DFT results

At the DFT-r2SCAN level, a (110)-oriented ZnZrN2 surface [Pna21] shows an ionization potential of 4.65 eV.
According to DFT-r2SCAN, a (001)-oriented stannite Cu2CdSiTe4 surface [I-42m] has an ionization potential of 4.79 eV.
According to r2SCAN+rVV10, a (0001)-oriented Sn2As2Te5 surface [P-3m1] has an ionization potential of 4.96 eV.
According to DFT-r2SCAN, a (010)-oriented CaAsP2 surface [P-1] has an ionization potential of 3.80 eV.
At the DFT-r2SCAN level, a (0001)-oriented TlBaIO6 surface [P312] shows an ionization potential of 4.65 eV.
According to DFT-r2SCAN, a (10-11)-oriented SrMg2N2 surface [P-3m1] has an ionization potential of 3.00 eV.
At the r2SCAN+rVV10 level, a (110)-oriented AgBSe2 surface [I-42d] shows an ionization potential of 5.60 eV.
At the DFT-r2SCAN level, the (010) surface of Sc2Ge2O7 [P21/c] shows an ionization potential of 7.72 eV.
At the r2SCAN+rVV10 level, the (11-20) surface of InPF6 [R-3] shows an ionization potential of 7.58 eV.
At the DFT-r2SCAN level, a (10-14)-oriented surface of geikielite (MgTiO3) shows an ionization potential of 7.20 eV.
According to DFT-r2SCAN, the (110) surface of BeO [F-43m] has an ionization potential of 7.55 eV.
According to r2SCAN+rVV10, a (100)-oriented KPbPS4 surface [Pnma] has an ionization potential of 4.52 eV.
At the DFT-r2SCAN level, the (100) surface of γ-Ca2SiO4 [Pnma] shows an ionization potential of 4.55 eV.
According to DFT-r2SCAN, a (112)-oriented GaAlP2 surface [P-4m2] has an ionization potential of 5.77 eV.
According to DFT-r2SCAN, a (100)-oriented ZnInAlTe4 surface [I-4] has an ionization potential of 5.51 eV.
At the DFT-r2SCAN level, the (101) surface of ZnCN2 [P42/mmc] shows an ionization potential of 5.77 eV.
At the r2SCAN+rVV10 level, a (001)-oriented Cu2HgSiTe4 surface [I-42m] shows an ionization potential of 4.78 eV.
According to r2SCAN+rVV10, a (10-4)-oriented alpha-Bi4(P2Se6)3 surface has an ionization potential of 5.59 eV.
At the DFT-r2SCAN level, a (100)-oriented AcAs surface [Fm-3m] shows an ionization potential of 3.69 eV.
At the DFT-r2SCAN level, a (110)-oriented SrLaZnRuO6 surface [F-43m] shows an ionization potential of 5.87 eV.
At the DFT-r2SCAN level, a (110)-oriented wurtz-stannite AgCd2GaS4 surface shows an ionization potential of 6.03 eV.
According to DFT-r2SCAN, the (21-31) surface of PbBi6O12 [R-3] has an ionization potential of 5.42 eV.
According to r2SCAN+rVV10, a (010)-oriented CdGaSbTe surface [Pca21] has an ionization potential of 4.92 eV.
At the r2SCAN+rVV10 level, a (001)-oriented AgIn2AsSe2 surface [I-4m2] shows an ionization potential of 5.34 eV.
According to DFT-r2SCAN, a (010)-oriented AgMnInTe3 surface [Cm] has an ionization potential of 5.38 eV.
According to r2SCAN+rVV10, the (010) surface of Ga4Se3 [Pnnm] has an ionization potential of 5.02 eV.
At the DFT-r2SCAN level, the (010) surface of Ga4Sb2O9 [Pbam] shows an ionization potential of 6.38 eV.
According to DFT-r2SCAN, a (110)-oriented AgCdAlTe3 surface [I-42d] has an ionization potential of 5.59 eV.
At the DFT-r2SCAN level, a (010)-oriented Hg5O4Br2 surface [Ibam] shows an ionization potential of 6.20 eV.
At the DFT-r2SCAN level, a (10-1)-oriented Mg5ZnO6 surface [C2/m] shows an ionization potential of 5.04 eV.
At the DFT-r2SCAN level, a (010)-oriented TiSnO4 surface [Cmmm] shows an ionization potential of 7.45 eV.
At the DFT-r2SCAN level, the (11-20) surface of GaSiO3 [P-31m] shows an ionization potential of 6.32 eV.